Computed values

- CO* decomposition to C* and O* over chlorine-covered Mo(110) (8.9 Cl adatoms per nm²), 1.12 nm² cell: harmonic transition-state theory on RPBE//rev-vdW-DF2 (remark: the surface itself rearranges; the layer rearranges into a higher form than its reference, and a lower one may exist; the barrier may be too high, as the path starts above the reactants' lowest state) lg(k_rev/s⁻¹) at 300 °C, site-normalised, unit coverages -10.6
- the reaction SiCl2* → SiCl* + Cl* on Co/Si-terminated CoSi(100) precovered with 10.2 O per nm², 1.17 nm² cell: harmonic transition-state theory on rev-vdW-DF2 (remark: this method missed its lab check on clean surfaces' barriers; the surface itself rearranges; the layer rearranges into a lower form than its reference; an adsorbed state may be short-lived; the saddle has no imaginary mode on a rigid slab; counts from the reactant's rearranged layer; may include a further rebuilding of the surface) lg(k_rev/s⁻¹) at 300 °C, site-normalised, unit coverages 11.4